First-principles data

Bi2CuPaS6 (space group R3) was studied in r2SCAN+rVV10 shifted to the HSE06 gap, where its ordinary-ray index of refraction at a wavelength of 589 nm equals 3.60 and its refractive index along the c axis at 589 nm equals 3.32.
the copper gold germanide Cu₅Au₂Ge (space group I4/mmm) was studied in DFT-r2SCAN, where its unscreened Drude plasma energy equals 7.37 eV, its lowest unscreened intraband plasma energy over electric-field directions equals 7.03 eV, its lowest plasmon energy equals 12.86 eV, its plasmonic figure of merit −ε′/ε″ at 633 nm equals 0.97, its percentage of solar radiation absorbed by an opaque slab equals 27 % and its luminous transmittance T_lum for a 10 nm thin film equals 34 %.
ordered Sc₃Hf₀.₅Zr₁.₅ (space group P2₁/m) was studied in DFT-r2SCAN, where its N(EF) equals 1.12 per eV per atom.
Within DFT-r2SCAN, the calcium iridium gallium germanide CaIr₂GaGe (space group P4/nmm) is found to have a Drude plasma energy ħΩ_p of 4.17 eV, a √⟨v_F²⟩ of 5.92 ×10⁵ m/s, a ρ·λ of 17.2 ×10⁻¹⁶ Ω m², a minimum plasma frequency of 3.69 eV, a maximum plasma frequency of 4.40 eV and a resistivity scaling figure of merit ρλ for the best axis of 15.2 ×10⁻¹⁶ Ω m².
Within DFT-r2SCAN, Ni6AlAs (space group P4/mmm) is found to have a Drude plasma energy ħΩ_p of 1.92 eV, a √⟨v_F²⟩ of 1.58 ×10⁵ m/s, a ρ·λ of 26.4 ×10⁻¹⁶ Ω m², a minimum plasma frequency of 1.49 eV, a maximum plasma frequency of 2.10 eV and a resistivity scaling figure of merit ρλ for the best axis of 22.6 ×10⁻¹⁶ Ω m².
Within DFT-r2SCAN, the calcium zirconium platinum germanide Ca₂ZrPt₄Ge₃ (space group P4̄m2) is found to have a N(EF) of 0.52 per eV per atom.
cubic lutetium dihydride was studied in DFT-r2SCAN, where its interband contribution to ε2 at 0.5 eV equals 0.00, its interband contribution to ε2 at 0.75 eV equals 0.00, its interband contribution to ε2 at 1 eV equals 0.00, its interband contribution to ε2 at 1.25 eV equals 0.00, its interband contribution to ε2 at 1.5 eV equals 0.00 and its interband contribution to ε2 at 2 eV equals 0.00.
Within DFT-r2SCAN, Zr2TiNi4As4 (space group Pm) is found to have an orbital-resolved DOS at EF for Zr 4d (eV⁻¹ per Zr atom) of 0.31, an orbital-resolved DOS at EF for Ti 3d (eV⁻¹ per Ti atom) of 0.66, an orbital-resolved DOS at EF for Ni 3d (eV⁻¹ per Ni atom) of 0.23, an orbital-resolved DOS at EF for As 4s (eV⁻¹ per As atom) of 0.007 and an orbital-resolved DOS at EF for As 4p (eV⁻¹ per As atom) of 0.078.